Simulation summary

Q: What does TASK give for H interstitial near the amorphous HfO2/amorphous InGaZn4O7 interface (z = 2.7 Å into a-HfO2 (z = 0 at interface 1), nearest bonded atoms 1 O at q = +1, 1 Ga and 1 Zn at q = -1) (remark: one site in one model; one charge is only metastable; the same calculation in HSE06 missed its lab check)?
A: The transition level above valence band of amorphous InGaZn4O7 (+1/0) is 5.06 eV.